Simulation summary

We ran r²SCAN on an O atom (bonded to 2 In and 1 Zn; 2.55 Å from the defect) at interstitial H (charge -1; as H on metal; nearest metals Ga at 1.6 Å, In at 2.6 Å, Zn at 2.7 Å, In at 3.4 Å and Ga at 3.6 Å) in low-density a-InGaZnO4 model with ρ = 4.75 g·cm⁻³ (remark: such values missed their lab check; a learned potential made the glass; usually not the lowest form at this charge) and found that its quadrupole coupling C_Q of ¹⁷O is 5.78 MHz and its field-gradient asymmetry η is 0.35.